Computed values

At the DFT-r2SCAN level, orthorhombic intermetallic TiCo5 in Cmmm shows an imaginary part of the interband dielectric function at 3 eV of 25 and an imaginary part of the interband dielectric function at 5 eV of 6.6.
According to r2SCAN + spin-orbit coupling, tetragonal intermetallic Mn14FeCo in P4/mmm has a spin-only saturation magnetization μ₀M_s of 0.52 T.
At the DFT-r2SCAN level, tetragonal intermetallic Ba2MgIn4Sn3 in P-4m2 shows a volume-specific absorption cross-section σ_abs/V of a small sphere in H₂O (400–700 nm) of 14 μm²/μm³ and a volume-specific absorption cross-section σ_abs/V of a small sphere in H₂O (700–1350 nm) of 4.3 μm²/μm³.
According to DFT-r2SCAN, monoclinic sodium tin fluoride (Na2SnF4) in C2/c has a mean Na Bader volume of 8.9 Å^3, a mean Sn Bader volume of 24.3 Å^3 and a mean F Bader volume of 16.1 Å^3.
At the DFT-r2SCAN level, tetragonal intermetallic FeNi2Pt in I4/mmm shows a cell volume per atom of 12.2 Å3/atom.
According to DFT-r2SCAN, trigonal vanadium molybdenum gallium carbide (V3MoGa2C2) in P3m1 has a rigidity modulus of 126 GPa, an elastic modulus of 311 GPa, a Poisson's ratio σ of 0.23, a ρ_calc of 7.05 g/cm3, a bulk modulus under hydrostatic loading of 193 GPa and an A^U of 0.27.
According to r2SCAN+rVV10, monoclinic silver titanium telluride (Ag2TiTe3) in C2/m has a mean Ag Bader volume of 21.2 Å^3, a mean Ti Bader volume of 11.5 Å^3 and a mean Te Bader volume of 34.3 Å^3.
At the DFT-r2SCAN level, Ca4AuGe3 in Pmm2 shows a ρ_calc of 4.76 g/cm3.
According to DFT-r2SCAN, orthorhombic intermetallic Mg6Au2Al in Immm has a lightness in the CIE L*a*b* color space of 93, a CIELAB red-green coordinate a* of -1, a CIE b* of 1 and a CIE 1976 a,b chroma of 1.
According to r2SCAN+rVV10, C26H38Ge2N4 in P-1 has a ΔE_hull of 110 meV per atom, a cohesion energy of 4.61 eV atom⁻¹ and a ρ_calc of 1.45 g/cm3.
According to r2SCAN+rVV10, hexagonal barium indium antimonide (BaIn2Sb2) in P63/mmc has a R at λ = 450 nm of 54 %, a R at λ = 550 nm of 47 %, a R at λ = 633 nm of 45 % and a R at λ = 650 nm of 45 %.
According to DFT-r2SCAN, monoclinic Cd1 Cl9 Cu7 K1 O8 Se2 in C2/m has a VB1–VB2 splitting in the spin channel of the VBM of 0.02 eV.